{"formula": "YTaO4", "sg": "P-4m2, tetragonal", "xc": "LDA", "remark": "doubtful", "effective mass of electrons [m₀]": 0.64}
{"formula": "Pb3CdSeTe3", "sg": "Pmmm, orthorhombic", "case": "ε_[010] = -1.2%, uniaxial", "xc": "PBEsol", "calculated band gap E_g [eV]": 0.0}